First-principles data

PBEsol on HSE06 geometries run on m-HfO₂, substitutional lanthanum on the hafnium site next to substitutional zirconium on the hafnium site, charge +2, spin 3/2, about C1 symmetry, nucleus: O with 1 Zr at 2.10 Å, 2 Hf at 2.10 to 2.24 Å and 1 O at 2.31 Å, 8.02 Å from the atom with the most spin finished: isotropic ¹⁷O hyperfine coupling a = -9.81 MHz, axial ¹⁷O hyperfine coupling b (A∥ = a + 2b) = -18.4 MHz, quadrupole coupling eQVzz/h of ¹⁷O = -5.47 MHz, net spin on the atom (in its Voronoi cell) = 0.366 electrons
PBEsol on HSE06 geometries run on cubic Y2O3 (space group Ia-3), Si on Y's site next to a vacancy of O, charge 0, spin 1/2, on the Y site with 6 O at a mean 2.28 Å, about C1 symmetry, nucleus: O with 4 Y at 2.24 to 2.31 Å, 3.48 Å from the atom with the most spin (remark: this charge is never the stable one) finished: isotropic ¹⁷O hyperfine coupling a = -8.57 MHz, axial ¹⁷O hyperfine coupling b (A∥ = a + 2b) = -2.67 MHz, quadrupole coupling eQVzz/h of ¹⁷O = -0.75 MHz, net spin on the atom (in its Voronoi cell) = 0.034 electrons
r2SCAN on HSE06 geometries run on rutile GeO₂, substitutional osmium on the germanium site, charge 0, spin 1, about D2h symmetry, nucleus: O with 2 Ge at 1.88 Å and 1 Os at 1.95 Å, 1.95 Å from the atom with the most spin, mean of 2 alike (remark: in a test radical the isotropic part was over 25% off the all-electron value) finished: isotropic ¹⁷O hyperfine coupling a = -4.02 MHz, axial ¹⁷O hyperfine coupling b (A∥ = a + 2b) = -4.98 MHz
r2SCAN on HSE06 geometries run on MgO, substitutional nitrogen on the oxygen site next to substitutional nitrogen on the oxygen site, charge +1, spin 1/2, about D2h symmetry, nucleus: O with 6 Mg at 2.06 to 2.15 Å, 3.35 Å from the atom with the most spin, mean of 8 alike (remark: this charge is never the stable one; in a test radical the isotropic part was over 25% off the all-electron value) finished: isotropic ¹⁷O hyperfine coupling a = -0.80 MHz, axial ¹⁷O hyperfine coupling b (A∥ = a + 2b) = -0.58 MHz
PBEsol on HSE06 geometries run on baddeleyite (ZrO₂), substitutional aluminum on the zirconium site next to substitutional chlorine on the oxygen site, charge +1, spin 1/2, on the O site with 3 Zr at a mean 2.09 Å, about C1 symmetry, nucleus: O with 1 Al at 1.97 Å and 3 Zr at 2.18 to 2.60 Å, 2.65 Å from the atom with the most spin (remark: this charge is never the stable one) finished: isotropic ¹⁷O hyperfine coupling a = -6.82 MHz, axial ¹⁷O hyperfine coupling b (A∥ = a + 2b) = -10.5 MHz, net spin on the atom (in its Voronoi cell) = 0.067 electrons
DD-PBE0 on HSE06 geometries run on corundum (Al₂O₃), substitutional chlorine on the oxygen site next to substitutional gallium on the aluminum site, charge 0, spin 1/2, about C1 symmetry, nucleus: O with 3 Al at 1.81 to 1.93 Å, 2.42 Å from the atom with the most spin (remark: this charge is never the stable one) finished: isotropic ¹⁷O hyperfine coupling a = -34.2 MHz, axial ¹⁷O hyperfine coupling b (A∥ = a + 2b) = -4.84 MHz, quadrupole coupling eQVzz/h of ¹⁷O = 2.34 MHz, net spin on the atom (in its Voronoi cell) = 0.036 electrons
PBEsol on HSE06 geometries run on ZrSiO₄ (space group I4₁/amd), oxygen–silicon divacancy, charge -1, spin 1/2, about C1 symmetry, nucleus: O with 1 Si at 1.62 Å and 2 Zr at 2.27 to 2.28 Å, 2.23 Å from the atom with the most spin (remark: this charge is never the stable one) finished: isotropic ¹⁷O hyperfine coupling a = -67.1 MHz, axial ¹⁷O hyperfine coupling b (A∥ = a + 2b) = -17.2 MHz, quadrupole coupling eQVzz/h of ¹⁷O = -4.04 MHz, net spin on the atom (in its Voronoi cell) = 0.109 electrons
DD-PBE0 on HSE06 geometries run on rutile TiO2 (space group P42/mnm), Pt on Ti's site, charge +1, spin 1/2, about C1 symmetry, nucleus: O with 1 Pt at 1.97 Å and 2 Ti at 1.97 to 1.99 Å, 3.87 Å from the atom with the most spin finished: isotropic ¹⁷O hyperfine coupling a = -4.56 MHz, axial ¹⁷O hyperfine coupling b (A∥ = a + 2b) = -16.5 MHz, quadrupole coupling eQVzz/h of ¹⁷O = -5.40 MHz, net spin on the atom (in its Voronoi cell) = 0.093 electrons
HSE06 hybrid DFT run on alpha-quartz SiO₂ (space group P3₂21), substitutional aluminum on the silicon site next to interstitial lithium, charge -1, spin 1/2, about C1 symmetry, nucleus: O with 2 Si at 1.60 to 1.63 Å, 3.63 Å from the atom with the most spin (remark: this charge is never the stable one) finished: isotropic ¹⁷O hyperfine coupling a = -28.4 MHz, axial ¹⁷O hyperfine coupling b (A∥ = a + 2b) = -4.10 MHz, quadrupole coupling eQVzz/h of ¹⁷O = -5.35 MHz, field-gradient asymmetry η = 0.27, net spin on the atom (in its Voronoi cell) = 0.035 electrons, net s spin on the atom (in its PAW sphere) = 0.003 electrons
r2SCAN on HSE06 geometries run on β-Ga₂O₃ (space group C2/m), substitutional lithium on the gallium site, charge +1, spin 3/2, on the Ga site with 4 O at a mean 1.84 Å, about Cs symmetry, nucleus: O with 2 Ga at 1.89 to 2.01 Å and 1 Li at 1.92 Å, 2.98 Å from the atom with the most spin, mean of 2 alike (remark: the ground state is unsure; in a test radical the isotropic part was over 25% off the all-electron value) finished: isotropic ¹⁷O hyperfine coupling a = -34.1 MHz, axial ¹⁷O hyperfine coupling b (A∥ = a + 2b) = -38.2 MHz
r2SCAN on HSE06 geometries run on hexagonal La₂O₃ (space group P3̄m1), substitutional nitrogen on the oxygen site next to substitutional nitrogen on the oxygen site, charge +2, spin 1, on the O site with 6 La at a mean 2.73 Å and the O site with 4 La at a mean 2.39 Å, about Cs symmetry, nucleus: O with 6 La at 2.61 to 2.88 Å, 4.11 Å from the atom with the most spin, mean of 2 alike (remark: in a test radical the isotropic part was over 25% off the all-electron value) finished: isotropic ¹⁷O hyperfine coupling a = -1.02 MHz, axial ¹⁷O hyperfine coupling b (A∥ = a + 2b) = -0.71 MHz
HSE06 hybrid DFT run on rutile SnO₂ (space group P4₂/mnm), substitutional chromium on the tin site, charge 0, spin 1, about D2h symmetry, nucleus: O with 3 Sn at 2.05 to 2.07 Å, 3.8 Å from the atom with the most spin, mean of 4 alike finished: isotropic ¹⁷O hyperfine coupling a = -2.14 MHz, axial ¹⁷O hyperfine coupling b (A∥ = a + 2b) = -0.34 MHz, quadrupole coupling eQVzz/h of ¹⁷O = 6.56 MHz, field-gradient asymmetry η = 0.11, net spin on the atom (in its Voronoi cell) = 0.004 electrons, net s spin on the atom (in its PAW sphere) = 0.001 electrons